Compound, Space group, Case, Method, Result
BeSe2Zn, "P3m1, no. 156", temperature: 300 K, DFT-r2SCAN, median free path ℓ of the phonons that carry heat 110 nm; v_median of heat-carrying phonons 2.5 km/s; median relaxation time of heat-carrying phonons 41 ps
Hf3GeO8, P-43m, electrons, r2SCAN+SOC, maximum power factor per unit relaxation time (PF/τ) at room temperature 9.8 ×10¹⁰ W/(m K² s); maximum power factor per unit relaxation time (PF/τ) at 600 K 23 ×10¹⁰ W/(m K² s); maximum power factor per unit relaxation time (PF/τ) at 900 K 31 ×10¹⁰ W/(m K² s)